First-principles data

[rev-vdW-DF2] formation of cyclo[CH2CHCHCHCHCH]* and H* from 1,3-cyclohexadiene adsorbed on Ru(0001), chd: 1,3-cyclohexadiene: d(C–H) at the transition state for the bond being cleaved = 1.39 Å, ν_imag of the transition state (magnitude, slab frozen) = 575 cm⁻¹, net Bader charge of the adsorbate at the transition state = -0.35 e, ZPE correction to E_a,fwd = -0.12 eV
[rev-vdW-DF2] reaction cyclo[C(CCH)CHCHCHCHCH]* → cyclo[C(CCH)CCHCHCHCH]* + H* on Mo(110) precovered with 10.7 O per nm², 1.12 nm² cell (remark: the layer has a lower arrangement that the search missed; the layer rearranges into a higher form than its reference, and a lower one may exist): d(C–H) at the transition state for the bond being cleaved = 1.73 Å, ν_imag of the transition state (magnitude, slab frozen) = 745 cm⁻¹, net Bader charge of the adsorbate at the transition state = -1.26 e, ZPE correction to E_a,fwd = -0.16 eV
[rev-vdW-DF2] dissociation of Ir(acac)2* into Ir(CH3C(O)CC(CH3)O)(acac)* and H* on the Ir(211) surface, acac: acetylacetonate: d(C–H) at the transition state for the bond being cleaved = 1.59 Å, ν_imag of the transition state (magnitude, slab frozen) = 919 cm⁻¹, net Bader charge of the adsorbate at the transition state = -0.52 e, ZPE correction to E_a,fwd = -0.18 eV
[rev-vdW-DF2] elementary step CH3NC(CH3)O* + * → CH3C(O)NCH2* + H* on Rh(111): d(C–H) at the transition state for the bond being cleaved = 1.49 Å, ν_imag of the transition state (magnitude, slab frozen) = 891 cm⁻¹, net Bader charge of the adsorbate at the transition state = -0.37 e, ZPE correction to E_a,fwd = -0.16 eV